Computed values

When BiC2CsO6 (space group P2_1) is calculated with rev-vdW-DF2, the mean atomic volume is 15.9 Å^3/atom. We ran HSE06 on aluminum antimonate (AlSbO4) (space group P-42_1m) and found that its mean atomic volume is 10.2 Å^3/atom.